First-principles data

HCOOH on Cp-precovered Ru(0001) (1.9 Cp/nm²), 1.59 nm² cell
functional: rev-vdW-DF2
d(O_ads–Ru_surf), shortest: 2.20 angstrom
max. O-C bond length (adsorbate): 1.31 angstrom
carbon–hydrogen bond length in the adsorbate: 1.10 angstrom
oxygen–hydrogen bond length in the adsorbate: 1.05 angstrom